Simulation summary

Compound & Symmetry & Case & Method & Work function Φ [eV] & measured \\
\hline
δ-tungsten mononitride(11-20) & P-6m2, #187 & slab thickness = 7.2 Å & DFT-LDA & 4.8 & WN (phase not stated): work function 5 eV (capacitor top electrode material) \\